Formula; Symmetry; Case; Method; Result
FeCo4 intermetallic; C2/m, monoclinic; -; PBEsol; "lattice constant a 8.141 Å; lattice constant b 2.467 Å; lattice constant c 6.031 Å; density 9.171 g/cm³; mean distance to the nearest neighbour 2.432 Å; β of the conventional cell 119.3 °"
Ge2SeTe; P2_1/m, monoclinic; freestanding sheet, 1-layer; HSE06@PBE; calculated smallest direct gap 0.966 eV